DFT results

Compound, Case, Theory, Remark, Result
clean germanium (001) 2×1 surface under an equibiaxial in-plane strain of −1.5%, "reaction AsH3(g) → AsH2* + H* (dissociative adsorption) at the two atoms of one dimer (bare Ge and bare Ge), 2.48 nm² surface cell", RPBE//r²SCAN+rVV10, not checked against measurements, "energy of adsorption before reaction, with negative values for bound states -0.18 eV; energy of reaction, from isolated reactants to product -0.97 eV"
(101) surface of α-cristobalite SiO2 with a single-silanol density of 4.9 nm⁻², "etch step (*O)SiF3 + MeOH(g) → *OH + SiF3(OCH3)(g) (MeOH breaking the last Si-O back bond; once the site has reacted with 2 HF), 1.63 nm² surface cell", r²SCAN+rVV10, not checked against measurements, energy change on adsorption of the intact reactant (negative if bound) -0.76 eV; ΔE (separated reactants → separated products) 0.22 eV; energy of the separated products relative to the separated reactants for the best site found 0.13 eV; E(adsorbed products) − E(separated reactants) -0.45 eV; desorption energy E_des of the volatile product 0.67 eV